Calculated properties

β-Si3N4(0001) with 6.0 NH2 and 6.0 NH per nm², etch step (*N)2(*NH)Si(OH) + HF(g) → (*N)(*NH)SiF(OH) + *NH (HF breaking the Si-N back bond (to *N)), 1.50 nm² cell by RPBE//r2SCAN+rVV10 (remark: not checked against measurements) -> reactant adsorption energy (negative if bound) -0.39 eV, product energy relative to the separated reactants 0.41 eV, reaction energy from separated reactants to product at the most favorable site found 0.22 eV
Li2CdPb [No. 216], r2SCAN-relaxed structure by LAK (remark: the lattice has imaginary phonons at 295 K in one or more functionals) -> average Fermi velocity 7.76 ×10⁵ m/s
octafluorocyclobutane adsorbed on amorphous InGaZnO4 with 6.9 OH per nm², coverage 0.86 per nm², intact by r2SCAN+rVV10 (remark: one small patch, and a learned potential made the glass; the surface is metastable, as it has a lower form) -> energy cost of deforming the surface to its adsorbed geometry 0.01 eV, E_def(adsorbate) 0.01 eV, interaction energy of the strained adsorbate and surface in the distortion/interaction analysis -0.60 eV, dispersion component of the adsorption energy from the nonlocal correlation functional -0.33 eV
amorphous In-Ga-Zn oxide (In:Ga:Zn = 3:1:2), Zn atom (bonded to 5 O at 1.89 to 2.40 Å), defect-free, quenched sample 2 by LAK on r2SCAN geometries (remark: such values missed their lab check; a learned potential made the glass) -> ⁶⁷Zn quadrupole coupling constant (C_Q) -27.4 MHz
CH2NH(ads) → CH2(ads) + NH(ads) on Si-terminated t-WSi2(112) by harmonic transition-state theory on rev-vdW-DF2 (remark: this method missed its lab check on barriers) -> decadic logarithm of the forward rate coefficient in s⁻¹ at 200 °C -0.3, decadic logarithm of the forward rate coefficient in s⁻¹ at 300 °C 2.1, decadic logarithm of the forward rate coefficient in s⁻¹ at 400 °C 3.8, log10 of the reactive sticking coefficient at 300 °C -0.3
FeSi-type RuSi [No. 198], silicon-site tellurium (Te_Si), chemical potentials referenced to the elemental phases by rev-vdW-DF2 with HSE06 band edges (remark: an unsure finite-size correction; not checked against measurements) -> ΔH_f (E_F = E_VBM + E_g/2) 3.29 eV, favoured charge state with the Fermi energy at the middle of the band gap 2 e
third transition state in the aqueous cleavage of the Si-O bond of SiF2-O in the ring SiF2O(SiH2O)4 (a cluster model of SiO2) by water, 3 further explicit waters, in pure water, associative path; at this point: H transfer by B3LYP-D4/C-PCM -> Si–O distance to the leaving group 1.840 angstrom, imaginary frequency (absolute value) 382 cm⁻¹
otherwise hydrogen-terminated Si(111) surface, reaction B2H6(g) → BH3* + BH3(g) (dissociative adsorption) at two neighbouring top atoms (bare Si and bare Si), 1.15 nm² simulation cell by rev-vdW-DF2//r2SCAN+rVV10 (remark: not checked against measurements) -> adsorption energy before reaction (negative if bound) -0.35 eV, energy of reaction between isolated reactants and isolated products 0.58 eV
Al2O3 film on a cation-terminated (001) In0.5Ga0.5As substrate, Al atom (bonded to 4 O at 1.71 to 1.77 Å; 6.1 Å into the amorphous Al2O3 from the interface) in a stack by r2SCAN ΔSCF on HSE06 geometries (remark: atoms' shifts narrowly missed their lab check; one small model of the interface; the alloy is an ordered stand-in; the frozen core made Al's shifts 12% off in test molecules) -> ΔBE(Al 2p) vs. the amorphous Al2O3 interior mean -0.51 eV
gaseous SCl2⁺, doublet, cation of: sulfur dichloride by ωB97X-D3(BJ) -> Hirshfeld partial charge on sulfur 0.49 e, Hirshfeld charge per Cl atom 0.26 e, spin population (Hirshfeld) of the sulfur atom 0.60, Hirshfeld spin density on each chlorine atom 0.20
*NBN → *BN + *N over Rh(211) by RPBE//rev-vdW-DF2 (remark: not checked against measurements) -> ΔE_rxn (species adsorbed separately) -0.61 eV
amorphous In-Ga-Zn-O (In:Ga:Zn = 4:1:1), O atom (bonded to 1 In and 2 Ga; 3.12 Å from the defect) at interstitial H (charge -1; as H on metal; nearest metals In at 1.8 Å, Zn at 2.1 Å, In at 2.6 Å, Zn at 2.8 Å and In at 3.0 Å) by HSE06 on r2SCAN geometries (remark: such values missed their lab check; a learned potential made the glass; usually not the lowest form at this charge) -> nuclear quadrupole coupling constant C_Q of ¹⁷O 5.24 MHz
single gas-phase pair of neutral H and Lu atoms, classical trajectories on the repulsive branch of the lowest potential curve found, H impinging on stationary Lu, laboratory impact energy by scalar-relativistic r2SCAN (remark: not checked against measurements) -> stopping cross section due to elastic nuclear collisions at 101 eV 1.33 eV Å², stopping cross section due to elastic nuclear collisions at 302 eV 1.94 eV Å², stopping cross section due to elastic nuclear collisions at 1006 eV 2.52 eV Å², stopping cross section due to elastic nuclear collisions at 3017 eV 2.80 eV Å²
vapor-phase conversion of AlH(CH3)2 and SiH2I2 into AlH(CH3)I and SiH2ICH3 by exchange of ligands by CCSD(T)//ωB97X-D3(BJ) (remark: not checked against measurements) -> reaction enthalpy ΔH_r (298 K) -87.0 kJ mol⁻¹
4-layer stack of BN in Ab Bc Ab Ba stacking, stacking listed bottom to top, anions in uppercase by optB86b-vdW (remark: not checked against measurements) -> perpendicular separation of neighbouring atomic planes across the gap between layers 1 and 2 from the bottom 3.258 angstrom, perpendicular separation of neighbouring atomic planes across the gap between layers 2 and 3 from the bottom 3.247 angstrom, perpendicular separation of neighbouring atomic planes across the gap between layers 3 and 4 from the bottom 3.271 angstrom
amorphous Al2O3 with 7.2 OH per nm², isopropoxodimethylaluminium adsorbed, 1.11 nm² cell by r2SCAN+rVV10 (remark: not checked against measurements; includes a surface proton's move; one patch of a glass that a learned potential made; the slab has a lower form) -> E_ads of the molecule (negative = bound) -2.67 eV